ScNi4Al (Cmmm, No. 65) by HSE03 → density of states within about 0.2 eV of the Fermi level 0.380 states/eV per atom
HfMo2N (Cmmm, No. 65), constrained to the HfTi2N lattice by HSE03 → density of states within about 0.2 eV of the Fermi level 0.671 states/eV per atom, mean Fermi velocity 3.628 10⁵ m/s
MnIrCoGe (F-43m, No. 216), at 12 GPa by r2SCAN → density of states within about 0.2 eV of the Fermi level 0.232 states/eV per atom, mean Fermi velocity 6.545 10⁵ m/s, spin polarisation near the Fermi level 92.30 %, largest spin moment on one atom 3.472 μB
Zr2ZnAl (Cmmm, No. 65) by MS-PBEl → density of states within about 0.2 eV of the Fermi level 0.696 states/eV per atom, mean Fermi velocity 3.454 10⁵ m/s
MgYCuZn (F-43m, No. 216), constrained to the MgScCuZn lattice by LDA → density of states within about 0.2 eV of the Fermi level 0.445 states/eV per atom, mean Fermi velocity 5.235 10⁵ m/s
Ag2InAuSn2 (P-4m2, No. 115) by r2SCAN → density of states within about 0.2 eV of the Fermi level 0.361 states/eV per atom
ScAg2Sb (P4/mmm, No. 123) by rev-vdW-DF2 → density of states within about 0.2 eV of the Fermi level 0.345 states/eV per atom, mean Fermi velocity 5.389 10⁵ m/s
CaMgAg (I4mm, No. 107) by HSE06 (remark: doubtful) → density of states within about 0.2 eV of the Fermi level 0.482 states/eV per atom
SrPdCuGe2 (I-4m2, No. 119), at 4 GPa by PBEsol → density of states within about 0.2 eV of the Fermi level 0.469 states/eV per atom
Ta2GaC MAX phase, +2.4% [1-100] uniaxial strain, lateral dimensions fixed by OFR2 → density of states within about 0.2 eV of the Fermi level 0.409 states/eV per atom
BeCu4S4Te (R3m, No. 160) by PBEsol → density of states within about 0.2 eV of the Fermi level 0.550 states/eV per atom
LaPd2Cd (R-3m, No. 166) by rSCAN → density of states within about 0.2 eV of the Fermi level 0.498 states/eV per atom, mean Fermi velocity 5.273 10⁵ m/s
Cu3Au-type TaIr3 by HISS → density of states within about 0.2 eV of the Fermi level 0.189 states/eV per atom, mean Fermi velocity 8.798 10⁵ m/s
In2SnGeSe4 (P2/m, No. 10) by WC → density of states within about 0.2 eV of the Fermi level 0.436 states/eV per atom
SrCuAlSi2 (I-4m2, No. 119) by r2SCAN → density of states within about 0.2 eV of the Fermi level 0.207 states/eV per atom
CrRh4 (I4/mmm, No. 139) by LDA → density of states within about 0.2 eV of the Fermi level 1.148 states/eV per atom
IrNiCu (I4mm), on the lattice of CoNiCu by AM05 → density of states within about 0.2 eV of the Fermi level 1.079 states/eV per atom, mean Fermi velocity 3.039 10⁵ m/s
cupric oxide (P42/mmc, No. 131), +2.4% [001] uniaxial strain, lateral dimensions fixed by r2SCAN → density of states within about 0.2 eV of the Fermi level 0.555 states/eV per atom, mean Fermi velocity 2.985 10⁵ m/s, Drude plasma energy (mean over directions) 3.609 eV, Drude plasma energy (in the basal plane) 2.985 eV, Drude plasma energy (along c) 4.610 eV, resistivity times mean free path, ρλ (mean over directions) 12.28 10⁻¹⁶ Ω m²
ordered YIn0.5Al0.5 (Amm2, No. 38), constrained to the Y2InSn lattice by r²SCAN+rVV10 → density of states within about 0.2 eV of the Fermi level 0.818 states/eV per atom
Hf2Mn3Fe (R-3m, No. 166), uniaxial strain ∥ [0001]: +2% by vdW-DF-cx → density of states within about 0.2 eV of the Fermi level 1.004 states/eV per atom, spin polarisation near the Fermi level -4.22 %, largest spin moment on one atom 1.405 μB
LaY3Sb2Se2 (Pm, No. 6), (100) in-plane biaxial strain of -1.5%, no out-of-plane cell relaxation by HSE06 → density of states within about 0.2 eV of the Fermi level 0.316 states/eV per atom, energy relative to the unstrained cell 6.257 meV/atom, mean in-plane stress, positive in tension -2.489 GPa
CaCuO2 (P4/mmm) by HSE06 → density of states within about 0.2 eV of the Fermi level 0.139 states/eV per atom
MoPd2 (Immm, No. 71) by SCAN+rVV10 → density of states within about 0.2 eV of the Fermi level 0.647 states/eV per atom, mean Fermi velocity 4.803 10⁵ m/s
Sr2CdAu (Amm2, No. 38) by WC → density of states within about 0.2 eV of the Fermi level 0.650 states/eV per atom, mean Fermi velocity 4.423 10⁵ m/s